Relaxed structures from a DFT study of interstitial C near the interface of nitrided SiO2 on the polar faces of 4H-SiC

They can include metastable forms and reference structures, such as a clean host or a free molecule. Learned potentials proposed many of the starting structures, and made any amorphous part.

A periodic cell (C84H3N13O62Si122, charge +2), relaxed in r2SCAN:
284
Lattice="11.0972 0 0 -0.4268 11.089 0 -0.4669 -0.38 26.8402" pbc="T T T"
C 7.974 0.708 0.566
C 2.018 2.076 0.716
C 6.336 6.528 0.745
C 3.284 7.3 0.693
C 0.207 7.955 0.676
C 10.121 2.954 0.796
N 4.998 1.385 0.922
C 1.205 5.067 0.852
N 8.369 8.794 0.885
N 5.401 9.573 0.865
N 2.443 10.259 0.939
N 10.536 10.981 0.894
N 7.088 3.613 0.969
N 4.186 4.293 0.963
N 9.242 5.833 1.003
Si 9.725 1.145 1.31
Si 5.024 7.862 1.282
Si 1.989 8.561 1.33
Si 10.041 9.297 1.286
Si 7.097 10.01 1.259
Si 1.571 0.334 1.354
Si 6.67 1.911 1.36
Si 3.752 2.598 1.36
Si 0.756 3.344 1.425
Si 8.768 4.145 1.433
Si 5.836 4.785 1.424
Si 2.937 5.523 1.417
Si 8.044 7.085 1.402
Si 4.133 10.765 1.358
Si -0.165 6.257 1.459
C 1.575 0.383 3.246
C 9.681 1.138 3.213
C 6.705 1.861 3.247
C 4.991 7.776 3.197
C 1.99 8.5 3.226
C 10.124 9.241 3.204
C 7.125 10.03 3.187
C 4.139 10.737 3.248
C 3.71 2.596 3.257
C 0.741 3.339 3.291
C 8.826 4.092 3.299
C 5.851 4.834 3.295
C 2.877 5.567 3.287
C -0.123 6.291 3.312
C 7.976 7.06 3.278
Si 8.835 10.49 3.841
Si 6.272 0.143 3.877
Si 3.283 0.874 3.887
Si 0.297 1.609 3.882
Si 8.403 2.357 3.888
Si 5.421 3.095 3.896
Si 2.449 3.833 3.909
Si 10.543 4.566 3.919
Si 7.551 5.332 3.918
Si 4.578 6.066 3.9
Si 1.587 6.789 3.903
Si 9.687 7.542 3.901
Si 6.696 8.3 3.86
Si 3.707 9.01 3.861
Si 0.718 9.744 3.869
C 8.837 10.476 5.75
C 6.276 0.134 5.779
C 3.291 0.871 5.784
C 0.301 1.604 5.775
C 8.412 2.348 5.782
C 5.432 3.091 5.786
C 2.448 3.832 5.794
C 10.548 4.566 5.8
C 7.556 5.321 5.801
C 4.579 6.059 5.79
C 1.588 6.787 5.795
C 9.688 7.533 5.79
C 6.695 8.278 5.769
C 3.711 9 5.77
C 0.728 9.732 5.769
Si 1.584 0.365 6.394
Si 9.693 1.104 6.389
Si 6.708 1.854 6.412
Si 3.729 2.596 6.408
Si 0.738 3.331 6.405
Si 8.835 4.079 6.404
Si 5.853 4.819 6.419
Si 2.878 5.558 6.413
Si -0.125 6.298 6.409
Si 7.981 7.043 6.415
Si 4.996 7.777 6.415
Si 2.01 8.507 6.419
Si 10.12 9.251 6.407
Si 7.131 9.992 6.402
Si 4.143 10.723 6.409
C 1.586 0.357 8.277
C 9.692 1.097 8.27
C 6.707 1.856 8.303
C 3.734 2.597 8.289
C 0.738 3.331 8.288
C 8.829 4.083 8.279
C 5.849 4.815 8.31
C 2.88 5.555 8.295
C -0.13 6.301 8.288
C 7.983 7.037 8.31
C 4.994 7.769 8.309
C 2.008 8.503 8.319
C 10.122 9.252 8.303
C 7.129 9.986 8.297
C 4.141 10.719 8.307
Si -0.113 -0.117 8.932
Si 7.991 0.619 8.929
Si 5 1.356 8.937
Si 2.038 2.069 8.888
Si 10.099 2.829 8.866
Si 7.135 3.584 8.935
Si 1.17 5.087 8.896
Si 9.273 5.796 8.935
Si 6.277 6.536 8.947
Si 8.417 8.761 8.938
Si 5.423 9.484 8.944
Si 4.149 4.318 8.952
Si 3.293 7.269 8.96
Si 0.298 8.011 8.952
Si 2.433 10.224 8.954
C 10.091 2.827 10.716
C -0.105 -0.111 10.838
C 7.992 0.621 10.825
C 4.994 1.353 10.832
C 2.047 2.056 10.75
C 7.143 3.586 10.831
C 1.172 5.097 10.761
C 9.278 5.791 10.839
C 6.28 6.532 10.845
C 8.42 8.766 10.832
C 5.416 9.47 10.845
C 4.151 4.316 10.864
C 3.285 7.257 10.87
C 0.286 8.004 10.862
C 2.425 10.216 10.866
Si 0.735 3.326 11.16
Si 9.712 1.134 11.431
Si 6.702 1.861 11.437
Si 8.869 4.056 11.441
Si 7.994 7.037 11.446
Si 7.121 9.987 11.448
Si 1.59 0.383 11.505
Si 3.704 2.587 11.468
Si 5.869 4.811 11.488
Si 2.851 5.53 11.509
Si -0.116 6.266 11.501
Si 4.99 7.739 11.503
Si 1.988 8.483 11.497
Si 10.124 9.265 11.476
Si 4.139 10.713 11.462
C 0.743 3.314 12.886
C 9.732 1.155 13.329
C 6.69 1.863 13.305
C 8.006 7.043 13.313
C 7.116 9.991 13.333
C 3.691 2.588 13.377
C 8.91 4.037 13.361
C 5.914 4.81 13.405
C 4.979 7.704 13.429
C 1.976 8.468 13.384
C 10.123 9.288 13.386
C 4.137 10.693 13.352
C 1.594 0.4 13.495
C 2.84 5.487 13.46
C -0.119 6.238 13.464
Si 6.254 0.137 13.929
Si 0.362 1.823 13.906
Si 8.412 2.346 13.913
Si 2.218 3.719 13.909
Si -0.367 4.367 13.914
Si 7.672 5.316 13.938
Si 3.692 8.964 13.941
Si 8.818 10.53 13.916
Si 3.334 0.866 14.014
Si 5.425 3.1 13.983
Si 9.681 7.566 13.976
Si 6.707 8.251 13.979
Si 4.574 5.944 14.086
Si 1.577 6.719 14.109
Si 0.726 9.729 14.074
C 0.734 3.281 15.21
H 6.724 8.259 15.461
O 3.635 0.927 15.647
O 8.393 2.171 15.561
O 7.974 5.439 15.553
O 3.504 8.929 15.567
O 8.577 10.7 15.555
N 6.303 0.372 15.683
N 5.374 3.048 15.74
O 4.631 5.659 15.739
N 9.506 7.767 15.697
N 0.748 9.424 15.825
N 1.647 6.794 15.896
Si 7.935 0.714 16.115
Si 5.055 1.424 16.295
H 0.716 3.254 16.299
Si 2.148 8.442 16.312
Si 8.989 6.312 16.463
Si 5.051 4.424 16.73
Si -0.602 8.768 16.701
O 10.363 5.447 16.757
Si 0.623 6.26 17.213
O 7.974 0.742 17.715
O 6.257 4.9 17.729
O 3.927 3.909 17.831
O 8.184 6.735 17.787
O 0.044 7.695 17.751
O 2.601 8.477 17.846
O 9.786 9.7 17.832
O 4.932 1.496 17.928
O 1.181 5.67 18.643
Si 6.952 6.069 18.585
Si 4.044 2.594 18.779
O 0.317 0.631 18.892
O 5.866 7.217 18.927
Si 7.638 -0.114 18.991
O 6.087 9.871 18.984
O 2.58 1.993 19.091
Si 10.065 10.427 19.243
Si 2.491 8.859 19.394
O 2.142 10.435 19.477
Si 1.759 0.741 19.653
Si 5.522 8.531 19.776
O 8.556 10.701 19.778
O 7.641 5.482 19.931
O 7.055 1.248 19.998
O 3.958 8.675 20.044
Si 0.748 6.393 20.066
O 1.45 7.862 20.128
C 7.88 2.093 20.236
O 4.774 2.879 20.206
O 10.208 6.312 20.2
O -0.368 9.793 20.603
Si 8.89 5.749 20.937
O 1.403 0.866 21.239
O 6.283 8.469 21.187
O 1.259 5.648 21.413
O 9.09 4.275 21.653
Si 5.088 2.726 21.785
Si 8.032 3.104 21.86
Si 0.196 10.668 21.878
O 6.5 3.533 22.078
O 8.447 6.741 22.112
O 5.443 1.208 22.205
O 7.498 10.553 22.198
Si 6.519 9.308 22.539
O 8.637 1.9 22.71
O 3.869 3.213 22.69
O 10.47 0.054 22.763
O 1.227 9.903 22.855
Si 1.279 5.836 23.019
Si 8.943 0.33 23.099
O 5.144 9.886 23.125
Si 5.218 0.31 23.54
Si 7.689 6.869 23.529
O 2.287 7.016 23.459
O 6.439 5.837 23.639
O 1.806 4.464 23.661
O -0.162 6.152 23.675
O 7.185 8.386 23.652
O 3.656 0.328 23.854
Si 3.163 3.718 24.062
Si 2.021 10.404 24.187
O 8.623 -0.013 24.648
O 4.27 4.685 24.74
O 4.575 7.345 24.651
O 6.134 0.839 24.784
Si 5.317 5.913 24.805
O 8.648 6.66 24.779
Si 2.987 7.581 24.794
O 2.623 9.131 24.955
O 1.472 0.17 25.137
O 2.648 2.569 25.075
Si 10.106 6.086 25.071
O -0.062 2.218 25.201
O 8.246 2.364 25.362
O 9.9 4.504 25.423
Si 7.58 0.86 25.561
Si 1.41 1.696 25.687
Si 9.711 2.941 25.823
O 2.539 6.734 26.112
O -0.272 7.146 26.104
O 6.14 5.918 26.188
H 0.778 4.692 26.601

A periodic cell (C84H3N13O62Si122, charge +2), relaxed in r2SCAN:
284
Lattice="11.0972 0 0 -0.4268 11.089 0 -0.4669 -0.38 26.8402" pbc="T T T"
C 7.98 0.702 0.549
C 2.025 2.061 0.709
C 6.339 6.515 0.743
C 3.287 7.289 0.682
C 0.217 7.943 0.674
C 10.127 2.94 0.791
N 5.004 1.377 0.921
C 1.213 5.056 0.856
N 8.376 8.786 0.884
N 5.406 9.566 0.863
N 2.45 10.251 0.938
N 10.542 10.971 0.892
N 7.093 3.606 0.967
N 4.191 4.283 0.965
N 9.249 5.824 1.004
Si 7.103 10.007 1.245
Si 1.575 0.327 1.347
Si 9.727 1.136 1.298
Si 6.678 1.902 1.347
Si 5.029 7.857 1.274
Si 1.996 8.557 1.326
Si 10.047 9.29 1.28
Si 3.755 2.587 1.351
Si 0.762 3.33 1.416
Si 8.775 4.134 1.422
Si 5.84 4.775 1.423
Si 2.943 5.512 1.414
Si 8.05 7.077 1.395
Si 4.139 10.759 1.351
Si -0.158 6.246 1.456
C 1.578 0.376 3.243
C 9.684 1.131 3.207
C 6.709 1.854 3.24
C 4.993 7.77 3.192
C 1.995 8.493 3.223
C 10.128 9.234 3.201
C 7.129 10.025 3.181
C 4.142 10.731 3.245
C 3.712 2.59 3.253
C 0.745 3.332 3.287
C 8.83 4.085 3.293
C 5.854 4.826 3.295
C 2.881 5.561 3.287
C -0.12 6.284 3.311
C 7.978 7.054 3.274
Si 8.836 10.486 3.836
Si 6.275 0.139 3.872
Si 3.285 0.869 3.884
Si 0.298 1.604 3.876
Si 8.405 2.352 3.882
Si 5.424 3.089 3.892
Si 2.452 3.827 3.905
Si 10.545 4.558 3.914
Si 7.555 5.326 3.913
Si 4.581 6.06 3.897
Si 1.589 6.783 3.901
Si 9.689 7.536 3.897
Si 6.699 8.296 3.854
Si 3.71 9.007 3.858
Si 0.72 9.74 3.866
C 8.838 10.473 5.746
C 6.277 0.132 5.776
C 3.291 0.868 5.782
C 0.301 1.601 5.771
C 8.413 2.345 5.778
C 5.433 3.088 5.784
C 2.448 3.829 5.792
C 10.549 4.563 5.797
C 7.557 5.318 5.798
C 4.58 6.057 5.788
C 1.588 6.784 5.794
C 9.688 7.53 5.787
C 6.695 8.276 5.766
C 3.712 8.998 5.768
C 0.728 9.73 5.767
Si 1.585 0.364 6.392
Si 9.693 1.102 6.386
Si 6.709 1.852 6.41
Si 3.73 2.593 6.406
Si 0.739 3.328 6.402
Si 8.836 4.076 6.402
Si 5.854 4.816 6.417
Si 2.879 5.555 6.411
Si -0.125 6.294 6.406
Si 7.981 7.04 6.413
Si 4.997 7.774 6.413
Si 2.011 8.504 6.417
Si 10.12 9.249 6.405
Si 7.131 9.989 6.399
Si 4.144 10.721 6.407
C 1.583 0.36 8.275
C 9.689 1.099 8.268
C 6.705 1.858 8.302
C 3.732 2.6 8.288
C 0.735 3.332 8.286
C 8.827 4.084 8.277
C 5.847 4.817 8.308
C 2.878 5.557 8.293
C -0.134 6.302 8.286
C 7.98 7.038 8.308
C 4.991 7.771 8.307
C 2.006 8.505 8.317
C 10.119 9.254 8.3
C 7.126 9.989 8.295
C 4.138 10.722 8.306
Si -0.115 -0.114 8.933
Si 7.988 0.62 8.931
Si 4.999 1.358 8.939
Si 2.037 2.072 8.89
Si 10.096 2.83 8.867
Si 7.134 3.586 8.938
Si 1.168 5.088 8.895
Si 9.271 5.796 8.938
Si 6.275 6.538 8.948
Si 8.415 8.762 8.938
Si 5.421 9.485 8.944
Si 4.148 4.32 8.952
Si 3.291 7.271 8.961
Si 0.295 8.012 8.953
Si 2.431 10.227 8.954
C 10.084 2.832 10.716
C -0.111 -0.104 10.837
C 7.986 0.628 10.825
C 4.99 1.362 10.833
C 2.044 2.062 10.752
C 7.138 3.594 10.832
C 1.165 5.104 10.757
C 9.271 5.795 10.841
C 6.274 6.541 10.844
C 8.414 8.772 10.829
C 5.409 9.478 10.842
C 4.146 4.325 10.862
C 3.278 7.266 10.868
C 0.28 8.009 10.858
C 2.419 10.224 10.863
Si 0.726 3.335 11.163
Si 9.705 1.142 11.44
Si 6.697 1.872 11.447
Si 1.584 0.392 11.512
Si 3.7 2.599 11.475
Si 8.861 4.06 11.455
Si 5.862 4.82 11.494
Si 2.84 5.539 11.509
Si -0.124 6.274 11.507
Si 7.987 7.045 11.45
Si 4.981 7.749 11.508
Si 1.978 8.493 11.501
Si 10.117 9.273 11.477
Si 7.113 9.994 11.452
Si 4.132 10.723 11.466
C 0.736 3.321 12.886
C 9.726 1.161 13.333
C 6.685 1.877 13.312
C 7.998 7.051 13.313
C 7.106 10 13.329
C 4.13 10.706 13.349
C 3.689 2.606 13.38
C 8.902 4.036 13.376
C 5.908 4.825 13.405
C 2.825 5.499 13.448
C 4.966 7.717 13.429
C 1.965 8.482 13.382
C 10.116 9.297 13.378
C 1.59 0.411 13.495
C -0.125 6.246 13.463
Si 6.246 0.15 13.936
Si 0.355 1.833 13.912
Si 8.404 2.342 13.947
Si 2.21 3.732 13.912
Si -0.373 4.377 13.926
Si 7.665 5.326 13.947
Si 3.677 8.982 13.947
Si 8.809 10.534 13.92
Si 3.33 0.883 14.021
Si 5.423 3.12 14.006
Si 9.673 7.58 13.981
Si 6.697 8.261 13.984
Si 4.554 5.957 14.082
Si 1.568 6.738 14.116
Si 0.71 9.743 14.086
C 0.731 3.289 15.212
H 6.712 8.268 15.464
O 8.572 10.679 15.55
O 3.637 0.962 15.643
O 8.39 2.131 15.586
O 7.965 5.45 15.558
O 3.476 8.965 15.567
N 6.289 0.38 15.674
O 4.568 5.664 15.718
N 9.496 7.783 15.691
N 5.387 3.086 15.762
N 0.716 9.448 15.833
N 1.645 6.824 15.891
Si 7.923 0.67 16.159
Si 5.063 1.446 16.302
H 0.715 3.263 16.3
Si 2.124 8.477 16.327
Si 8.999 6.318 16.457
O 10.381 5.455 16.709
Si 10.454 8.799 16.725
Si 5.037 4.478 16.754
Si 0.619 6.282 17.205
O 7.939 0.591 17.729
O 6.156 5.139 17.73
O 0.029 7.711 17.741
O 8.249 6.748 17.793
O 4.929 1.489 17.924
O 3.944 3.91 17.852
O 2.579 8.519 17.854
O 9.732 9.707 17.868
O 1.172 5.686 18.628
Si 6.926 6.272 18.576
O 0.373 0.624 18.824
Si 4.054 2.582 18.787
O 5.993 7.578 18.794
O 7.605 2.935 18.965
O 2.582 2.007 19.094
Si 10.049 10.496 19.241
Si 7.631 0.251 19.251
Si 2.5 8.873 19.416
O 6.072 10.217 19.426
O 2.171 10.452 19.526
Si 1.769 0.748 19.652
Si 5.556 8.714 19.849
O 9.069 -0.108 19.867
C 7.619 2.136 19.858
O 7.513 5.714 19.972
O 3.968 8.692 20.049
Si 0.717 6.405 20.051
O 1.45 7.862 20.124
O 4.789 2.815 20.21
O 10.177 6.303 20.16
O -0.368 9.799 20.569
Si 8.855 5.695 20.879
O 1.359 0.882 21.227
O 9.05 4.131 21.344
O 6.232 8.359 21.268
O 1.228 5.651 21.396
Si 8.028 2.916 21.609
Si 5.145 2.651 21.777
Si 0.194 10.652 21.857
O 6.554 3.434 22.037
O 5.487 1.111 22.155
O 8.546 6.554 22.198
O 7.526 10.447 22.177
O 8.668 1.823 22.59
Si 6.549 9.224 22.584
O 3.944 3.127 22.719
O 10.49 -0.033 22.802
O 1.264 9.894 22.809
Si 8.95 0.283 23.043
Si 1.297 5.8 22.999
O 5.21 9.836 23.23
O 2.322 6.964 23.449
Si 5.252 0.275 23.531
O 1.839 4.407 23.584
Si 7.724 6.767 23.555
O 6.446 5.771 23.656
O -0.117 6.121 23.707
O 7.251 8.296 23.668
O 3.684 0.299 23.829
Si 3.188 3.674 24.039
Si 2.043 10.381 24.151
O 8.598 -0.023 24.604
O 4.251 4.668 24.747
O 4.592 7.318 24.673
O 6.123 0.873 24.781
Si 5.319 5.875 24.806
O 8.655 6.582 24.837
Si 3.002 7.556 24.778
O 2.626 9.102 24.93
O 1.505 0.139 25.125
O 2.655 2.55 25.074
Si 10.135 6.053 25.084
O -0.054 2.169 25.198
O 8.264 2.358 25.346
O 9.962 4.473 25.45
Si 7.583 0.862 25.523
Si 1.424 1.663 25.671
Si 9.729 2.912 25.81
O 2.539 6.723 26.111
O -0.253 7.137 26.112
O 6.139 5.879 26.197
H 0.79 4.679 26.605

A periodic cell (C84H3N13O62Si122), relaxed in r2SCAN:
284
Lattice="11.0972 0 0 -0.4268 11.089 0 -0.4669 -0.38 26.8402" pbc="T T T"
C 7.975 0.709 0.573
C 2.022 2.077 0.718
C 6.339 6.526 0.744
C 3.282 7.299 0.696
C 0.205 7.955 0.679
C 10.126 2.954 0.804
N 5 1.385 0.929
C 1.207 5.067 0.858
N 8.37 8.793 0.89
N 5.402 9.573 0.869
N 2.445 10.258 0.943
N 10.538 10.98 0.9
N 7.089 3.612 0.978
N 4.188 4.292 0.969
N 9.243 5.831 1.01
Si 9.726 1.145 1.315
Si 5.025 7.859 1.279
Si 1.99 8.559 1.333
Si 10.043 9.296 1.292
Si 7.099 10.012 1.263
Si 1.573 0.335 1.357
Si 6.673 1.909 1.366
Si 3.753 2.597 1.365
Si 0.759 3.343 1.43
Si 8.771 4.142 1.438
Si 5.838 4.785 1.429
Si 2.939 5.522 1.422
Si 8.044 7.083 1.406
Si 4.135 10.764 1.363
Si -0.164 6.257 1.461
C 1.577 0.382 3.248
C 9.683 1.137 3.217
C 4.992 7.774 3.197
C 1.99 8.499 3.229
C 10.125 9.241 3.208
C 7.127 10.029 3.19
C 6.706 1.86 3.252
C 3.711 2.595 3.26
C 0.744 3.338 3.295
C 8.828 4.091 3.303
C 5.853 4.833 3.298
C 2.879 5.566 3.291
C -0.121 6.29 3.314
C 7.978 7.059 3.28
C 4.141 10.735 3.251
Si 8.837 10.488 3.845
Si 6.275 0.141 3.881
Si 3.286 0.871 3.891
Si 0.3 1.607 3.886
Si 8.406 2.355 3.893
Si 5.424 3.093 3.9
Si 2.452 3.831 3.913
Si 10.545 4.564 3.923
Si 7.554 5.33 3.922
Si 4.581 6.064 3.903
Si 1.589 6.788 3.906
Si 9.689 7.539 3.904
Si 6.697 8.298 3.862
Si 3.709 9.006 3.862
Si 0.721 9.741 3.871
C 6.277 0.133 5.782
C 3.292 0.869 5.785
C 0.302 1.604 5.777
C 8.414 2.347 5.785
C 5.433 3.09 5.789
C 2.449 3.83 5.797
C 10.55 4.565 5.802
C 7.557 5.32 5.803
C 4.58 6.058 5.791
C 1.589 6.786 5.796
C 9.69 7.532 5.791
C 6.696 8.277 5.77
C 3.713 8.999 5.771
C 0.729 9.732 5.77
C 8.838 10.475 5.753
Si 1.584 0.365 6.395
Si 9.692 1.105 6.391
Si 6.708 1.855 6.414
Si 3.729 2.596 6.41
Si 0.738 3.331 6.407
Si 8.835 4.079 6.406
Si 5.853 4.819 6.42
Si 2.877 5.558 6.414
Si -0.126 6.298 6.409
Si 7.981 7.044 6.416
Si 4.996 7.778 6.415
Si 2.01 8.507 6.418
Si 10.12 9.252 6.407
Si 7.13 9.993 6.403
Si 4.143 10.724 6.409
C 1.589 0.355 8.276
C 9.695 1.095 8.271
C 6.71 1.853 8.304
C 3.737 2.594 8.289
C 0.741 3.328 8.289
C 8.832 4.08 8.279
C 5.852 4.812 8.31
C 2.882 5.552 8.294
C -0.128 6.298 8.287
C 7.986 7.034 8.31
C 4.997 7.766 8.307
C 2.011 8.5 8.318
C 10.124 9.249 8.302
C 7.131 9.984 8.297
C 4.143 10.717 8.306
Si -0.112 -0.117 8.93
Si 7.991 0.618 8.928
Si 5.001 1.355 8.935
Si 2.038 2.069 8.886
Si 10.099 2.829 8.866
Si 7.136 3.583 8.934
Si 4.149 4.316 8.949
Si 1.169 5.085 8.893
Si 9.273 5.794 8.933
Si 6.278 6.536 8.944
Si 0.298 8.01 8.948
Si 8.418 8.76 8.936
Si 5.424 9.483 8.941
Si 2.434 10.224 8.95
Si 3.294 7.268 8.956
C 2.05 2.053 10.748
C 10.094 2.823 10.716
C -0.102 -0.114 10.835
C 7.995 0.618 10.824
C 4.998 1.35 10.831
C 7.146 3.582 10.83
C 1.175 5.092 10.758
C 9.28 5.786 10.838
C 6.284 6.528 10.842
C 8.423 8.762 10.829
C 5.419 9.467 10.841
C 4.154 4.312 10.861
C 3.289 7.253 10.865
C 0.289 8 10.858
C 2.429 10.212 10.862
Si 0.74 3.319 11.157
Si 9.717 1.128 11.43
Si 6.707 1.855 11.436
Si 8.873 4.048 11.441
Si 7.999 7.032 11.441
Si 7.125 9.982 11.445
Si 1.596 0.378 11.499
Si 3.71 2.582 11.463
Si 5.874 4.805 11.484
Si 2.856 5.524 11.501
Si -0.111 6.261 11.495
Si 4.995 7.733 11.496
Si 1.994 8.477 11.488
Si 10.128 9.26 11.471
Si 4.145 10.708 11.458
C 0.744 3.311 12.883
C 9.735 1.15 13.326
C 6.693 1.86 13.304
C 8.009 7.038 13.308
C 7.118 9.987 13.327
C 4.142 10.688 13.347
C 3.695 2.586 13.373
C 8.91 4.029 13.365
C 5.917 4.807 13.401
C 2.841 5.482 13.449
C 4.982 7.699 13.421
C 1.982 8.462 13.373
C 10.127 9.284 13.379
C 1.599 0.395 13.489
C -0.116 6.233 13.457
Si 6.259 0.135 13.932
Si 0.366 1.817 13.901
Si 8.415 2.333 13.923
Si 2.223 3.713 13.901
Si -0.365 4.362 13.911
Si 7.674 5.311 13.936
Si 3.697 8.959 13.932
Si 8.82 10.525 13.915
Si 3.34 0.862 14.007
Si 5.431 3.097 13.987
Si 9.686 7.562 13.97
Si 6.711 8.247 13.972
Si 4.574 5.939 14.078
Si 1.581 6.712 14.1
Si 0.733 9.721 14.065
C 0.739 3.275 15.205
H 6.725 8.253 15.454
O 8.577 10.686 15.546
O 3.64 0.928 15.635
O 8.396 2.146 15.564
O 7.97 5.442 15.55
O 3.511 8.913 15.558
N 6.304 0.37 15.678
N 5.381 3.053 15.745
O 4.614 5.653 15.727
N 9.513 7.765 15.687
N 0.763 9.409 15.808
N 1.652 6.779 15.886
Si 7.938 0.691 16.148
Si 5.059 1.421 16.297
H 0.721 3.247 16.294
Si 2.155 8.427 16.306
Si 8.987 6.316 16.46
Si 5.042 4.432 16.739
O 10.361 5.441 16.739
Si -0.591 8.771 16.694
Si 0.621 6.25 17.202
O 7.972 0.696 17.724
O 6.215 4.974 17.736
O 0.048 7.685 17.733
O 3.913 3.9 17.821
O 8.186 6.748 17.776
O 2.607 8.457 17.838
O 9.841 9.723 17.805
O 4.905 1.49 17.918
O 1.17 5.663 18.637
Si 6.932 6.139 18.592
Si 4.01 2.576 18.772
O 0.239 0.645 18.924
O 5.886 7.328 18.906
O 2.53 1.978 19.03
O 5.983 10.008 19.045
Si 7.581 0.024 19.11
Si 9.993 10.423 19.254
Si 2.474 8.864 19.383
O 2.089 10.432 19.424
Si 1.706 0.74 19.628
O 8.465 10.46 19.749
Si 5.507 8.632 19.777
O 7.61 5.55 19.937
O 7.083 1.311 20.063
Si 0.724 6.399 20.053
O 1.427 7.866 20.11
O 3.927 8.68 20.055
C 8.215 1.998 20.178
O 4.688 2.863 20.209
O 10.19 6.327 20.185
O -0.386 9.808 20.612
Si 8.873 5.758 20.939
O 1.417 0.865 21.23
O 6.251 8.511 21.202
O 1.246 5.659 21.402
Si 8.073 3.047 21.708
O 9.081 4.315 21.663
Si 5.133 2.698 21.757
Si 0.182 10.686 21.873
O 6.529 3.487 22.019
O 8.454 6.78 22.105
O 5.405 1.172 22.215
O 7.502 10.582 22.235
Si 6.528 9.335 22.553
O 3.925 3.203 22.702
O 10.477 0.076 22.783
O 8.654 1.955 22.77
O 1.219 9.916 22.854
Si 1.287 5.821 23.006
Si 8.948 0.395 23.102
O 5.155 9.881 23.186
Si 7.688 6.879 23.514
O 2.306 6.99 23.457
Si 5.215 0.31 23.561
O 1.823 4.441 23.622
O 6.428 5.856 23.632
O -0.14 6.145 23.688
O 7.191 8.395 23.66
O 3.657 0.311 23.91
Si 3.187 3.708 24.04
Si 2.006 10.398 24.194
O 8.638 0.02 24.661
O 4.257 4.701 24.748
O 4.57 7.354 24.693
O 6.126 0.855 24.808
Si 5.318 5.917 24.805
O 8.647 6.649 24.767
Si 2.977 7.569 24.8
O 2.577 9.109 24.963
O 1.461 0.17 25.149
O 2.649 2.576 25.073
Si 10.105 6.086 25.067
O -0.061 2.226 25.211
O 8.23 2.387 25.405
O 9.91 4.51 25.444
Si 7.58 0.874 25.561
Si 1.413 1.701 25.683
Si 9.707 2.946 25.826
O 2.521 6.722 26.118
O -0.283 7.15 26.106
O 6.147 5.905 26.189
H 0.78 4.691 26.607
